Computed values

## monoclinic LiCaC<sub>2</sub>N in C2/m
PBEsol results
formation energy: -0.5 eV/atom

## La2SnTe3 in P-4m2
HSEsol results
formation energy: -1.5 eV/atom

## LiNbO3-type FeScO<sub>3</sub>
r2SCAN results
formation energy: -2.7 eV/atom

## tetragonal RbCuF<sub>4</sub> in P4/mbm
r2SCAN results
formation energy: -2.2 eV/atom

## Co2VSn in Fm-3m
PBEsol results
formation energy: -0.1 eV/atom

## cubic europium polonide in Fm-3m
r²SCAN+rVV10 results
formation energy: -1.7 eV/atom

## Hf3(BO3)4 in R32
PBE results
formation energy: -2.9 eV/atom

## MnO2 in Pnnm
r²SCAN+U results
formation energy: -1.8 eV/atom
expt.: MnO2 (pyrolusite, P42/mnm): formation enthalpy -520 kJ/mol, or -1.796 eV/atom (298 K)

## monoclinic Na<sub>3</sub>CuFe<sub>2</sub>O<sub>6</sub> in C2
r2SCAN results
formation energy: -1.5 eV/atom

## hexagonal Ni<sub>2</sub>SbTe<sub>2</sub> in P6<sub>3</sub>/mmc
r2SCAN results
formation energy: -0.3 eV/atom

## tetragonal Ba<sub>2</sub>AmZrO<sub>6</sub> in P4/mmm
r2SCAN results
formation energy: -3.3 eV/atom

## Mg3ZnS4 in P-43m
r2SCAN results
formation energy: -1.5 eV/atom

## cubic Ni<sub>3</sub>Ga<sub>4</sub>Ge<sub>3</sub> in Im-3m
r2SCAN results
formation energy: -0.1 eV/atom

## tetragonal BaAuGe<sub>3</sub> in I4mm
r2SCAN results
formation energy: -0.5 eV/atom

## monoclinic Li<sub>2</sub>B<sub>11</sub>C<sub>3</sub> in Cm
r2SCAN results
formation energy: -0.1 eV/atom

## tetragonal Zr<sub>2</sub>TiPb in P4<sub>2</sub>/mmc
PBE results
formation energy: -0.1 eV/atom

## tetragonal strontium magnesium tungstate
r²SCAN+rVV10 results
formation energy: -3.1 eV/atom

## triclinic SbAsClF<sub>7</sub> in P-1
r²SCAN+D4 results
formation energy: -2.2 eV/atom

## orthorhombic Sc<sub>4</sub>ZrAlSi<sub>4</sub> in Cmcm
PBE results
formation energy: -0.7 eV/atom

## orthorhombic MoRhSi in Pnma
r2SCAN results
formation energy: -0.6 eV/atom

## orthorhombic ThNbO<sub>4</sub>F in Pnma
r2SCAN results
formation energy: -3.5 eV/atom

## orthorhombic RhPd<sub>3</sub>Pt<sub>2</sub>Si<sub>3</sub> in Amm2
PBE results
formation energy: -0.7 eV/atom

## cubic AgCo<sub>8</sub>S<sub>8</sub> in Fm-3m
PBEsol results
formation energy: -0.5 eV/atom

## cubic thallium fluoride in Fm-3m
PBE results
formation energy: -1.7 eV/atom
expt.: formation enthalpy -326 kJ/mol (NaCl type)

## orthorhombic OsGaAl in Fdd2
PBE results
formation energy: -0.4 eV/atom

## Ba2TaIrSe6 in Pnnm
r²SCAN+rVV10 results
formation energy: -1.4 eV/atom

## rhombohedral cobalt metagermanate in R-3
r²SCAN+U results
formation energy: -1.7 eV/atom

## orthorhombic Ba<sub>2</sub>ScAlTe<sub>4</sub>Se in Cmc2<sub>1</sub>
r²SCAN+rVV10 results
formation energy: -1.6 eV/atom

## triclinic ZnC<sub>2</sub>O<sub>4</sub>Cl<sub>2</sub> in P-1
r²SCAN+D4 results
formation energy: -1.3 eV/atom

## thoreaulite (SnTa<sub>2</sub>O<sub>6</sub>)
PBE results
formation energy: -2.5 eV/atom

## triclinic Na<sub>4</sub>CoO<sub>4</sub> in P-1
PBE results
formation energy: -1.3 eV/atom

## Co3Ni in P4/mmm
r2SCAN results
formation energy: 0.0 eV/atom